DFT results

## ordered HfSi0.5Ge0.5O4 [#119]
MN15 results
remark: doubtful: it includes the strain energy of another functional's geometry
mixing energy relative to HfSiO4 and HfGeO4 in the I41/amd structure: 6.796 meV/atom